Simulation summary

- Cd₄Zn₂Se₃STe₂ [No. 5]: r2SCAN (remark: without LO-TO splitting) highest phonon wavenumber at q = 0 (without LO–TO splitting) 261 cm^-1
- Si₃Se₄ [No. 55]: LDA (remark: doubtful: it relaxed to a cell whose proportions differ from the given one's by over 8%; without LO-TO splitting) highest phonon wavenumber at q = 0 (without LO–TO splitting) 385 cm^-1
- SrCu intermetallic [No. 166], -3% uniaxial strain parallel to [0001]: HSE06 (remark: without LO-TO splitting) highest phonon wavenumber at q = 0 (without LO–TO splitting) 158 cm^-1
- HfW intermetallic [No. 227]: PBEsol (remark: without LO-TO splitting) highest phonon wavenumber at q = 0 (without LO–TO splitting) 166 cm^-1
- strontium bismuth hafnium oxide SrBi₂HfO₆ [No. 146]: MACE-MPA-0 (machine-learned potential) (remark: without LO-TO splitting) highest phonon wavenumber at q = 0 (without LO–TO splitting) 586 cm^-1
- Cs₂PbBr₂At₂ [No. 139], 1.5 GPa: r2SCAN (remark: without LO-TO splitting) highest phonon wavenumber at q = 0 (without LO–TO splitting) 125 cm^-1
- CuSeO₃ [No. 2]: rVV10 (remark: not the ground state; without LO-TO splitting) highest phonon wavenumber at q = 0 (without LO–TO splitting) 719 cm^-1
- barium iron gold nitride Ba₂FeAuN [No. 123]: HSE06 (remark: without LO-TO splitting) highest phonon wavenumber at q = 0 (without LO–TO splitting) 580 cm^-1